Computed values

1. CuInO$_3$ (11$\bar{2}$0) surface (R3m), 10.2 Å slab: HSE06 (remark: doubtful: it includes the strain energy of another functional's geometry) surface energy 0.37 J m-2
2. Mn5Fe2Ni3 (Cmmm), (110) surface, 9.3 Å film: SevenNet-0 (machine-learned potential) surface energy 1.68 J m-2
3. LiSSb (010) surface (P2$_1$/m), 10.9 Å slab: r²SCAN+D4 (remark: doubtful: it includes the strain energy of another functional's geometry) surface energy 0.57 J m-2
4. GaAl2PAs2 (Immm), (001) surface, 17.0 Å film: r2SCAN surface energy 0.70 J m-2
5. chromium gallium carbide (11$\bar{2}$0) surface (R$\bar{3}$m), 7.1 Å slab: HSE06 (remark: doubtful: it includes the strain energy of another functional's geometry) surface energy 1.66 J m-2
6. Bi$_2$PtSe (11$\bar{2}$0) surface (R$\bar{3}$m), 5.9 Å slab: PBEsol surface energy 0.65 J m-2
7. UPO4Cl(001) (Cmcm, No. 63), 7.0 Å thick layer: PBEsol surface energy 0.45 J m-2
8. V3Ru4Zn (R-3m), (11-20) surface, 6.3 Å film: PBEsol surface energy 2.77 J m-2
9. Sc4RuZn (P4/mmm), (110) surface, 9.1 Å film: optB88-vdW (remark: doubtful: it includes the strain energy of another functional's geometry) surface energy 1.59 J m-2
10. C$_2$GeTi$_4$Zn (11$\bar{2}$0) surface (P$\bar{6}$m2), 4.6 Å slab: PBEsol surface energy 2.48 J m-2
11. Pt$_5$Ta (010) surface (Cmmm), 11.8 Å slab: MACE-MPA-0 (machine-learned potential) surface energy 1.53 J m-2
12. F$_6$RuTl (11$\bar{2}$0) surface (R$\bar{3}$m), 7.7 Å slab: r2SCAN (remark: doubtful: it includes the strain energy of another functional's geometry) surface energy 0.10 J m-2